Simulation summary

compound  symmetry  system  method  remark  result
clean amorphous InGaZnO4 surface  -  C atom (in C6H15InN; bonded to 2 H, N and C) of reacted (3-dimethylaminopropyl)dimethylindium (split into C6H15InN (on O) and CH3 (on In)), adsorption density 0.86 nm⁻²  r2SCAN ΔSCF on r2SCAN+rVV10 geometries  not checked against measurements; one small patch, and a learned potential made the glass; other products may be lower  core-level C 1s binding-energy shift (relative to C bonded to 2 H, N and C in gaseous InMe2(dmp)) 0.04 eV; initial-state part of the C 1s shift (relative to C bonded to 2 H, N and C in gaseous InMe2(dmp)) 1.04 eV; final-state (screening) part of the C 1s shift (relative to C bonded to 2 H, N and C in gaseous InMe2(dmp)) -1.00 eV
amorphous SiO2 with 4.1 Si-CH3 groups/nm²  -  C atom (in C11H20O2; bonded to 4 C; one of 2 alike) of reacted 2,2,6,6-tetramethyl-3,5-heptanedione (enol) (turned into C12H23O2 (with CH3 from the slab, on Si)), adsorption density 0.34 nm⁻²  PBEsol ΔSCF on r2SCAN+rVV10 geometries  not checked against measurements; one small patch, and a learned potential made the glass; other products may be lower  core-level C 1s binding-energy shift (relative to C bonded to 4 C in gaseous Hthd, 1.51, 1.53, 1.54 and 1.54 Å from its heavy neighbours) -1.27 eV
bare RuAl(110) surface  -  C atom (in CO; bonded to O, and to 2 Ru and Al of the surface) of reacted Mo(CO)6 (split into C5MoO5 (on Al and Ru) and CO (on Al and Ru)), adsorption density 1.00 nm⁻²  RPBE ΔSCF on r2SCAN+rVV10 geometries  not checked against measurements; other products may be lower  chemical shift ΔEb of the C 1s photoelectron line after adding the work function of the surface without adsorbates, taking C attached to O and Mo in gas-phase Mo hexacarbonyl as zero -3.05 eV
amorphous Al2O3 with 7.2 OH groups/nm²  -  C atom (bonded to H, C and N; 1.0 Å above the adsorbate-free surface's top heavy atom) of intact adsorbed imidazole, adsorption density 0.90 nm⁻²  HSE06 ΔSCF on r2SCAN+rVV10 geometries  not checked against measurements; one small patch, and a learned potential made the glass; the surface is metastable, as it has a lower form  core-level C 1s binding-energy shift (relative to C bonded to H, C and N in gaseous imidazole, 1.37 and 1.37 Å from its heavy neighbours) 0.66 eV
hydrogen-terminated silicon (110) with one hydrogen atom on each outermost silicon atom  -  C atom (in CHF2; bonded to H and 2 F, and to Si of the surface) of reacted CF2 (turned into CHF2 (with H from the slab, on Si)), adsorption density 0.80 nm⁻²  r2SCAN ΔSCF on r2SCAN+rVV10 geometries  not checked against measurements; other products may be lower  C 1s chemical shift referenced to the carbon atom bonded to 2 F in the free CF2 molecule -5.29 eV; ΔBE_initial(C 1s) vs. C bonded to 2 F in CF2(g) -1.50 eV; final-state effect on the C 1s core-electron binding energy shift from C bonded to 2 F in gaseous CF2 -3.79 eV
bare Co(0001)  -  C atom (in C6H6N; bonded to N and 2 C, and to Co of the surface) of the adsorbed product of the step aniline → NHPh* + H* (aniline dissociates at a bond to H), coverage 1.19 per nm²  r2SCAN ΔSCF on r2SCAN+rVV10 geometries  not checked against measurements; the product may have lower forms  core-level C 1s binding-energy shift (relative to C bonded to N and 2 C in gaseous aniline, after adding the adsorbate-free surface's work function) -0.98 eV; initial-state part of the C 1s shift (relative to C bonded to N and 2 C in gaseous aniline, after adding the adsorbate-free surface's work function) 2.04 eV; final-state (screening) part of the C 1s shift (relative to C bonded to N and 2 C in gaseous aniline, after adding the adsorbate-free surface's work function) -3.02 eV
Ir(111)-(2×2) with 0.25 ML of O in fcc sites  -  C atom (in C2H3O; bonded to 3 H and C) of reacted acetic acid (split into C2H3O (on Ir and O) and OH (on Ir)), adsorption density 0.98 nm⁻²  PBEsol ΔSCF on r2SCAN+rVV10 geometries  not checked against measurements; other products may be lower  vacuum-referenced C 1s binding-energy shift (work function of the adsorbate-free surface added) vs. gas-phase AcOH (C bonded to 3 H and C) -1.20 eV
hydroxylated monoclinic ZrO2(-111), with 4.5 bridging OH per nm²  -  C atom (in C7H12NOZr; bonded to 3 H and N; one of 2 alike) of the adsorbed product of the step O-Zr(C5H5)(NMe2)2* + H2O → O-Zr(C5H5)(NMe2)(OH)* + HNMe2 (earlier: ZrCp(NMe2)3 binds at O-H and loses NMe2 as HNMe2), coverage 0.75 per nm²  HSE06 ΔSCF on r2SCAN+rVV10 geometries  not checked against measurements; the product may have lower forms  C 1s XPS peak shift on the binding-energy scale, referenced to the C site bonded to 3 H and N in the gas-phase ZrCp(NMe2)3 precursor -0.82 eV
bare (110)-oriented molybdenum surface  -  C atom (bonded to H, O and C, and to 2 Mo of the surface) of intact adsorbed butanal, adsorption density 0.89 nm⁻²  r2SCAN ΔSCF on r2SCAN+rVV10 geometries  not checked against measurements  core-level C 1s binding-energy shift (relative to C bonded to H, O and C in gaseous butanal, after adding the adsorbate-free surface's work function) -3.52 eV; initial-state part of the C 1s shift (relative to C bonded to H, O and C in gaseous butanal, after adding the adsorbate-free surface's work function) 0.51 eV; final-state (screening) part of the C 1s shift (relative to C bonded to H, O and C in gaseous butanal, after adding the adsorbate-free surface's work function) -4.03 eV
OH-terminated m-HfO2(-111) (terminal OH: 2.3 nm⁻², bridging OH: 2.3 nm⁻²)  -  C atom (in C2H7HfNO; bonded to 3 H and N; one of 2 alike) of the adsorbed product of the step (O)2Hf(NMe2)2* + H2O → (O)2Hf(NMe2)(OH)* + HNMe2 (earlier: Hf(NMe2)4 binds at O-H and loses NMe2 as HNMe2, then the grafted group loses NMe2 as HNMe2 to another O-H), adsorption density 0.76 nm⁻²  HSE06 ΔSCF on r2SCAN+rVV10 geometries  not checked against measurements; the product may have lower forms  core-level shift (CLS) of C 1s referenced to the C atom with 3 H and one N as nearest neighbors in an isolated Hf(NMe2)4 molecule -0.46 eV
bare (0001)-oriented ruthenium surface  -  C atom (in C3H9Si; bonded to 3 H and Si) of reacted SiHMe3 (split into C3H9Si (on Ru) and H (on Ru)), adsorption density 0.99 nm⁻²  RPBE ΔSCF on r2SCAN+rVV10 geometries  not checked against measurements; other products may be lower  core-level C 1s binding-energy shift (relative to C bonded to 3 H and Si in gaseous SiHMe3, after adding the adsorbate-free surface's work function) -1.40 eV
CuAu-I ordered InGaAs2  P-4m2  C on As's site next to C on As's site, In and Ga in alternate (001) planes (the real alloy is mostly random), charge +2, atom: C with 1 C at 1.26 Å and 1 Ga at 2.03 Å, part of the defect  r2SCAN ΔSCF  such values missed their lab check; one k-point can split like atoms by about 0.3 eV  C 1s core-level shift with respect to C_As in the -1 charge state 1.64 eV; initial-state component of the C 1s XPS chemical shift, referenced to carbon substituting for arsenic in the -1 charge state 1.04 eV; final-state component of the C 1s CLS (vs. C_As with q = -1) 0.60 eV
bare TiN(100) surface  -  C atom (bonded to 2 O and C) of intact adsorbed EtCOOH, adsorption density 0.86 nm⁻²  r2SCAN ΔSCF on r2SCAN+rVV10 geometries  not checked against measurements; at best metastable, as a reacted form is lower  C 1s BE shift referenced to C with 2 O and one C as bonded neighbours in propanoic acid vapour, after addition of the adsorbate-free substrate's work function -4.57 eV; initial-state part of the C 1s shift (relative to C bonded to 2 O and C in gaseous EtCOOH, after adding the adsorbate-free surface's work function) 0.38 eV; final-state (screening) part of the C 1s shift (relative to C bonded to 2 O and C in gaseous EtCOOH, after adding the adsorbate-free surface's work function) -4.95 eV
bare (110)-oriented tungsten surface  -  C atom (in C5H16NSi2; bonded to 3 H and Si; one of 5 alike) of reacted SiMe3(NHSiMe3) (split into C5H16NSi2 (on W) and CH3 (on W)), adsorption density 0.88 nm⁻²  RPBE ΔSCF on r2SCAN+rVV10 geometries  not checked against measurements; other products may be lower  core-level C 1s binding-energy shift (relative to C bonded to 3 H and Si in gaseous SiMe3(NHSiMe3), after adding the adsorbate-free surface's work function) -0.99 eV
β-Si3N4(0001) surface with 6.0 NH2 and 6.0 NH groups per nm²  -  C atom (in CO; bonded to O, and to N and Si of the surface) of reacted CO (turned into CH2NO (with NH2 from the slab, on Si)), adsorption density 0.67 nm⁻²  r2SCAN ΔSCF on r2SCAN+rVV10 geometries  not checked against measurements; other products may be lower; less sure, as electrons probably drifted into a level that the hole pulls down  ΔBE(C 1s) vs. C bonded to O in CO(g) -5.50 eV; C 1s final-state shift (screening part only) vs. O-bonded C in CO(g) -3.92 eV
SiO2/4H-SiC structure (polar faces) after nitridation  -  C atom (bonded to 1 H at 1.09 Å and 3 Si at 1.98 to 2.01 Å; 4.8 Å from the defect's centre; 0.5 Å into the amorphous SiO2 from the interface at the Si face (0001) of 4H-SiC) at interstitial H (charge -1; 5.3 Å into the amorphous SiO2 from the interface at the Si face (0001) of 4H-SiC) in a stack  r2SCAN ΔSCF on HSE06 geometries  atoms' shifts narrowly missed their lab check; one small model of the interface; atoms move off their sites; includes this model's interface dipole  C 1s binding energy shift with respect to the average in the interior of defect-free 4H-SiC 0.21 eV